DFT results

Crystal  Symmetry  Case  Method  Result
CaAs2Se4  P4/mmm  -  r²SCAN  net magnetic moment μ 0.0 μB/atom
Fe<sub>6</sub>SiB (30-1)  #11  -  r²SCAN  surface formation energy 2.2 J m⁻²
CuSnCl<sub>3</sub> (copper tin chloride)  #161  (10-14)-oriented surface  r²SCAN  surface formation energy 0.1 J m⁻²
MgGeO<sub>2</sub>  #29  nonmagnetic calculation  r²SCAN  D<sub>calc</sub> 3.60 g/cc; cohesive energy per atom 4.88 eV atom⁻¹
Cr6Ga2GeCN2  Cmcm  -  r²SCAN  G-modulus 103 GPa; Young's modulus E 252 GPa
Mo3O5  P-1  -  r2SCAN+U  net magnetic moment μ 0.0 μB/atom
NiCo<sub>2</sub>SnO<sub>6</sub> (nickel cobalt tin oxide)  #12  -  r2SCAN+U+rVV10  enthalpy of formation -1.2 eV atom⁻¹
Mn<sub>3</sub>CoNiB<sub>5</sub> (manganese cobalt nickel boride)  #63  -  r²SCAN  incompressibility 233 GPa